DFT results

At the DFT (r2SCAN) level, AlLaSi(110) surface (I4_1md, tetragonal) shows a work function of 3.6 eV.
At the r2SCAN+rVV10 level, beta-GaS (P63/mmc) shows a theoretical excess of a free layer's least direct gap over its band gap of 0.45 eV, a depth of a free layer's highest filled level below the vacuum's of 6.49 eV, a step in the vacuum level across a free layer of 0.00 eV, a theoretical excess of a free layer's band gap over the crystal's of 0.89 eV and a net moment of a free layer of 0 μB per nm².
According to DFT (r2SCAN), Sc3SiC (P4/mbm, tetragonal) has a surface energy of the lowest termination of the easiest face of 1.10 J/m² and a work function of the lowest termination of the easiest face of 3.07 eV.
At the r2SCAN+rVV10, quasi-harmonic to first order level, ZnGa2SiAs4 (I-42m) shows a mean linear thermal expansion at 300 K by r2SCAN of 6.2 10⁻⁶/K, a mean linear thermal expansion from 300 to 1000 K by r2SCAN of 6.8 10⁻⁶/K, a mean Grüneisen parameter at 300 K by r2SCAN of 0.82 and a thermal pressure coefficient at 300 K by r2SCAN of 1.41 MPa/K.
At the DFT (r2SCAN) level, Zn3Ca5 (I4/mcm, tetragonal) (remark: the magnetic order is undecided) shows a largest atomic moment of 0.19 μB, a magnetisation of 0.02 T and a lead of parallel spins over the best other order of -4 meV per magnetic atom.
According to r2SCAN+rVV10, CrPrTeO6 (P-31c, trigonal) has a shear modulus of 67 GPa and a Young's modulus of 177 GPa.
According to r2SCAN+D4, Bi7YGe8Te20 (P3m1, trigonal) has a density of 6.79 g/cm³ and an energy above competing phases of 49 meV/atom.
At the B3LYP level, Ca3NiZr4As8O32 (Fmm2, orthorhombic) shows a volume of 12 Å³ per atom.
At the DFT (r2SCAN) level, orthorhombic Ta2Bi2CaO9(311) surface shows a surface energy of 1.0 J/m².
According to r2SCAN+rVV10, LiLa(CN2)2 (P21/m) has a magnetic moment of 0.0 μB per atom.
According to r2SCAN+rVV10, Zn2MgS3(010) surface (Cmc2_1, orthorhombic) has a surface energy of 0.7 J/m².
According to r2SCAN+rVV10, YPS (Pnma, orthorhombic) has a magnetic moment of 0.0 μB per atom.